How well do first-principles methods describe Mo6SnSe8 (R-3)?

Lattice constant c. Measurements give 11.83 Å (rhombohedral, hexagonal axes). Calculations give 11.94 Å with DFT (r2SCAN).

Band gap. Experiment gives 0 eV (PbMo6S8 type, a metal, no gap). Calculations give 0.00 eV with DFT (r2SCAN), 0.00 eV with hybrid DFT (HSE06), 0.00 eV with DFT (PBEsol) and 0.00 eV with r2SCAN+rVV10.

Lattice constant a. Experiment gives 9.56 Å (rhombohedral, hexagonal axes). Calculations give 9.627 Å with DFT (r2SCAN).